Calculations on gaseous SeO2Cl (name: chlorodioxoselenium) with r2SCAN-D4//ωB97X-D3(BJ) (remark: this method's mean absolute error is over its lab check's limit) yield an electron affinity E(optimized neutral) − E(optimized anion) of 4.29 eV.

Calculations on gaseous Si(NC4H8) (name: (pyrrolidino)silicon) with ωB97M-V//ωB97X-D3(BJ) (remark: not checked against measurements; a ground state's spin is unsure) yield an electron affinity E(optimized neutral) − E(optimized anion) of 0.09 eV and a VDE of the anion of 0.32 eV.

Calculations on gaseous CHF2CN (name: difluoroacetonitrile) with B2GP-PLYP-D3(BJ)//ωB97X-D3(BJ) (remark: not checked against measurements; the ion is at best metastable; a dipole-bound anion wouldn't show in this basis) yield an adiabatic electron affinity (anion strongly elongated) of -0.18 eV.

Calculations on gaseous InH3(NHMe2) (name: (dimethylamine)trihydridoindium) with r2SCAN-D4//ωB97X-D3(BJ) (remark: not checked against measurements; the ion is at best metastable; a dipole-bound anion wouldn't show in this basis) yield an AEA (anion consists of loosely bound fragments) of 0.02 eV.

Calculations on gaseous HOPHO2 with ωB97M-V//ωB97X-D3(BJ) (remark: not checked against measurements) yield an electron affinity E(optimized neutral) − E(optimized anion) of 4.23 eV.

Calculations on gaseous TiClI (name: chloroiodotitanium) with ωB97M-V//ωB97X-D3(BJ) (remark: not checked against measurements; a ground state's spin is unsure) yield an electron affinity E(optimized neutral) − E(optimized anion) of 1.46 eV.

Calculations on gaseous La(SH)2 (name: bis(sulfanyl)lanthanum) with PBE0-D3(BJ)//ωB97X-D3(BJ) (remark: not checked against measurements; a ground state's spin is unsure) yield an electron affinity E(optimized neutral) − E(optimized anion) of 1.13 eV and a VDE of the anion of 1.22 eV.

Calculations on gaseous SiMe(OMe) (name: methoxo(methyl)silicon) with CCSD(T)//ωB97X-D3(BJ) (remark: not checked against measurements; more diffuse functions might bind the anion more; the ion is at best metastable) yield an electron affinity E(optimized neutral) − E(optimized anion) of 0.09 eV and a VDE of the anion of 0.25 eV.

With r2SCAN-D4//ωB97X-D3(BJ), we obtain for gaseous IrOBr (name: bromooxoiridium) (remark: not checked against measurements; a ground state's spin is unsure) an electron affinity E(optimized neutral) − E(optimized anion) of 2.61 eV and a VDE of the anion of 2.63 eV.

With r2SCAN-D4//ωB97X-D3(BJ), we obtain for gaseous Si(NH2) (name: amidosilicon) (remark: not checked against measurements; a ground state's spin is unsure; the ion is at best metastable) an electron affinity E(optimized neutral) − E(optimized anion) of 0.17 eV and a VDE of the anion of 0.44 eV.

With PBE0-D3(BJ)//ωB97X-D3(BJ), we obtain for gaseous Hf(OtBu)4 (name: tetrakis(tert-butoxo)hafnium) (remark: not checked against measurements; the ion is at best metastable) an electron affinity E(optimized neutral) − E(optimized anion) of -0.65 eV and a VDE of the anion of 1.55 eV.

Calculations on gaseous AsCl(SMe) (name: chloro(methanethiolato)arsenic) with ωB97M-V//ωB97X-D3(BJ) (remark: not checked against measurements) yield an electron affinity E(optimized neutral) − E(optimized anion) of 1.83 eV.

With r2SCAN-D4//ωB97X-D3(BJ), we obtain for gaseous BH(NMe2) (name: (dimethylamido)hydridoboron) (remark: not checked against measurements; the ion is at best metastable) an electron affinity E(optimized neutral) − E(optimized anion) of -0.26 eV and a VDE of the anion of -0.04 eV.

Calculations on gaseous Cu(py) (name: (pyridine)copper) with ωB97M-V//ωB97X-D3(BJ) (remark: not checked against measurements) yield an AEA (anion consists of loosely bound fragments) of 0.86 eV.

With ωB97M-V//ωB97X-D3(BJ), we obtain for gaseous GaMe2(PMe3) (name: dimethyl(trimethylphosphine)gallium) (remark: not checked against measurements) an electron affinity E(optimized neutral) − E(optimized anion) of 0.47 eV.

With ωB97M-V//ωB97X-D3(BJ), we obtain for gaseous CF3NF2 (name: pentafluoromethylamine) (remark: not checked against measurements) an adiabatic electron affinity (anion strongly elongated) of 1.65 eV.

With CCSD(T)//ωB97X-D3(BJ), we obtain for gaseous SiH3(OPh) (name: (phenoxy)silane) (remark: not checked against measurements; the ion is at best metastable) an electron affinity E(optimized neutral) − E(optimized anion) of -0.75 eV and a VDE of the anion of 1.30 eV.

With PBE0-D3(BJ)//ωB97X-D3(BJ), we obtain for gaseous HfF4(thf) (name: tetrafluoro(tetrahydrofuran)hafnium) (remark: not checked against measurements; the ion is at best metastable; a dipole-bound anion wouldn't show in this basis) an electron affinity E(optimized neutral) − E(optimized anion) of -0.40 eV.

Calculations on gaseous Mo(NtBu)2Me (name: bis(tert-butylimido)(methyl)molybdenum) with PBE0-D3(BJ)//ωB97X-D3(BJ) (remark: not checked against measurements; a ground state's spin is unsure) yield an electron affinity E(optimized neutral) − E(optimized anion) of 0.99 eV and a VDE of the anion of 1.11 eV.

With ωB97M-V//ωB97X-D3(BJ), we obtain for gaseous GeCl(NCMe) (name: (acetonitrile)chlorogermanium) (remark: not checked against measurements) an AEA (anion consists of loosely bound fragments) of 1.24 eV.

Calculations on gaseous NiF (name: nickel monofluoride) with ωB97M-V//ωB97X-D3(BJ) (remark: not checked against measurements; a ground state's spin is unsure; an electronic state is unsure) yield an electron affinity E(optimized neutral) − E(optimized anion) of 1.43 eV.

With PBE0-D3(BJ)//ωB97X-D3(BJ), we obtain for gaseous SiFClBr2 (name: dibromochlorofluorosilane) (remark: not checked against measurements) an electron affinity E(optimized neutral) − E(optimized anion) of 1.10 eV and a VDE of the anion of 2.91 eV.

With r2SCAN-D4//ωB97X-D3(BJ), we obtain for gaseous Al(tBu)3 (name: tris(tert-butyl)aluminium) (remark: not checked against measurements) an electron affinity E(optimized neutral) − E(optimized anion) of 0.56 eV and a VDE of the anion of 1.16 eV.

With PBE0-D3(BJ)//ωB97X-D3(BJ), we obtain for gaseous SO2Cl (name: chlorodioxosulfur) (remark: this method's mean absolute error is over its lab check's limit) an electron affinity E(optimized neutral) − E(optimized anion) of 3.96 eV.